Computed values

r2SCAN on r2SCAN+rVV10 geometries run on unsupported (101) nanosheet comprising 6 cationic layers of t-HfO2 (P42/nmc), indexed on a 3.6 × 3.6 × 5.2 Å cell, with 2 H2O taken up on each face, doped with 2 Gd for Hf and 1 O vacancy per 45 Å² cell, dopants in the second cation layer at the face with the lower vacuum level before doping (remark: not checked against measurements; sensitive to the arrangement of H) finished: change in vacuum level difference upon doping (initially higher-E_vac face minus initially lower-E_vac face) = 1.25 eV